At the LAK on r²SCAN geometries level, an O atom (neighbours Ga at 1.81 Å (which has 4 O), Ga at 1.82 Å (4 O), Zn at 2.07 Å (4 O); 3.41 Å from the defect) at an O vacancy (charge 0; the missing O was bonded to 2 Ga and 1 Zn; nearest metals Ga at 1.2 Å, Ga at 1.6 Å, Zn at 2.5 Å, Ga at 3.1 Å and Ga at 3.3 Å) in amorphous oxide of Ga and Zn in the atomic ratio 5:1 (remark: such values missed their lab check; a learned potential made the glass) shows a ¹⁷O C_Q of -5.25 MHz and an asymmetry parameter η of the electric field gradient tensor of 0.63.
At the HSE06 on r²SCAN geometries level, an O atom (bonded to 3 In; to 4 In without the defect; 3.37 Å from the defect) at an O vacancy (charge 0; the missing O was bonded to 4 In; nearest metals In at 2.0 Å, In at 2.2 Å, In at 2.5 Å, In at 2.5 Å and In at 3.4 Å) in non-crystalline In₂O₃ (remark: such values missed their lab check; a learned potential made the glass; it may ionize in a larger cell) shows a ¹⁷O C_Q of 5.41 MHz.
According to HSE06 on r²SCAN geometries, an O atom (bonded to 2 In, 1 Ga and 1 Zn at 1.96 to 2.17 Å) in a-In–Ga–Zn–O with cation ratio In:Ga:Zn = 1:4:1 (pristine, quenched model 4) (remark: such values missed their lab check; a learned potential made the glass) has a ¹⁷O C_Q of -1.24 MHz.
At the HSE06 on r²SCAN geometries level, an O atom (bonded to 3 In; to 4 In without the defect; 2.92 Å from the defect) at an O vacancy (charge +2; the missing O was bonded to 2 In and 1 Ga; nearest metals In at 1.4 Å, In at 2.5 Å, Zn at 2.9 Å, Ga at 3.0 Å and Zn at 3.3 Å) in a-In–Ga–Zn–O with cation ratio In:Ga:Zn = 5:1:3 (remark: such values missed their lab check; a learned potential made the glass; includes a lasting rearrangement of the glass) shows a ¹⁷O C_Q of 5.26 MHz.
According to HSE06 on r²SCAN geometries, an O atom (bonded to 4 Zn at 1.85 to 2.48 Å) in amorphous oxide of Ga and Zn in the atomic ratio 1:2 (pristine, quenched model 4) (remark: such values missed their lab check; a learned potential made the glass) has a ¹⁷O C_Q of 3.31 MHz.
At the r2SCAN meta-GGA level, an O atom (bonded to 3 In at 2.08 to 2.11 Å) in amorphous oxide of In and Zn in the atomic ratio 5:1 (pristine, quenched model 4) (remark: such values missed their lab check; a learned potential made the glass) shows a ¹⁷O C_Q of 3.85 MHz and an asymmetry parameter η of the electric field gradient tensor of 0.38.
At the HSE06 on r²SCAN geometries level, an O atom (bonded to 2 In, 1 Ga and 1 Zn; 3.42 Å from the defect) at an O vacancy (charge +2; the missing O was bonded to 3 In and 1 Zn; nearest metals Zn at 2.1 Å, In at 2.2 Å, In at 2.4 Å, In at 2.6 Å and In at 3.5 Å) in amorphous In-Ga-Zn oxide (In:Ga:Zn = 2:1:3) (remark: such values missed their lab check; a learned potential made the glass; includes a lasting rearrangement of the glass) shows a ¹⁷O C_Q of -2.54 MHz.
At the HSE06 on r²SCAN geometries level, an O atom (bonded to 1 In and 2 Ga; 2.79 Å from the defect) at an O vacancy holding one H (charge +1; as H on metal; the missing O was bonded to 1 In and 2 Ga; nearest metals Ga at 1.6 Å, Ga at 2.0 Å, In at 2.5 Å, Ga at 3.3 Å and Ga at 3.6 Å) in amorphous oxide of In and Ga in the atomic ratio 1:5 (remark: such values missed their lab check; a learned potential made the glass) shows a ¹⁷O C_Q of 4.40 MHz.
At the LAK on r²SCAN geometries level, an O atom (neighbours Zn at 1.88 Å (which has 4 O), Zn at 1.96 Å (3 O), Ga at 1.98 Å (6 O), Zn at 2.09 Å (4 O); 2.62 Å from the defect) at interstitial H (charge -1; as H on metal; nearest metals Zn at 1.6 Å, Zn at 1.8 Å, Zn at 2.9 Å, In at 3.3 Å and Ga at 3.5 Å) in a-In–Ga–Zn–O with cation ratio In:Ga:Zn = 1:2:1 (remark: such values missed their lab check; a learned potential made the glass; usually not the lowest form at this charge; includes a lasting rearrangement of the glass) shows a ¹⁷O C_Q of 2.31 MHz and an asymmetry parameter η of the electric field gradient tensor of 0.38.
At the HSE06 on r²SCAN geometries level, an O atom (neighbours Zn at 2.04 Å (which has 4 O), In at 2.17 Å (5 O), In at 2.18 Å (5 O), In at 2.50 Å (5 O); 2.21 Å from the defect) at an O vacancy (charge +2; the missing O was bonded to 3 In and 1 Zn; nearest metals Zn at 2.1 Å, In at 2.4 Å, In at 2.5 Å, In at 3.0 Å and Zn at 3.7 Å) in amorphous oxide of In and Zn in the atomic ratio 2:1 (remark: such values missed their lab check; a learned potential made the glass; includes a lasting rearrangement of the glass) shows a ¹⁷O C_Q of 1.82 MHz and an asymmetry parameter η of the electric field gradient tensor of 0.32.
According to r2SCAN meta-GGA, an O atom (bonded to 1 Ga and 2 Zn; 2.69 Å from the defect) at an O vacancy with one H 4.3 Å away (charge +1; as H on metal; the missing O was bonded to 2 In and 1 Ga; the metals nearest to the vacant site are Ga at 1.9 Å, In at 2.4 Å, In at 2.9 Å, Zn at 3.3 Å and Zn at 4.0 Å) in low-density amorphous structure of InGaZnO₄ at 4.75 grams per cubic centimetre (remark: such values missed their lab check; a learned potential made the glass) has a ¹⁷O C_Q of -4.15 MHz and an asymmetry parameter η of the electric field gradient tensor of 0.85.
According to HSE06 on r²SCAN geometries, an O atom (bonded to 2 In and 2 Ga; 2.65 Å from the defect) at an O vacancy (charge 0; the missing O was bonded to 3 In and 1 Ga; nearest metals Ga at 1.5 Å, In at 2.0 Å, In at 2.4 Å, In at 2.5 Å and Ga at 3.5 Å) in amorphous In-Ga oxide (In:Ga = 1:1) (remark: such values missed their lab check; a learned potential made the glass) has a ¹⁷O C_Q of 4.51 MHz.